| Crystal | Symmetry | Method | Result |
|---|---|---|---|
| ordered Nb₃Sn₀.₂₅Ge₀.₇₅(110) | Fm3̄, cubic | DFT-r2SCAN | surface energy 2.07 J/m2 |
| divanadium hydride | P4₂/mnm, tetragonal | DFT-r2SCAN | formation energy per atom -0.12 eV atom⁻¹ |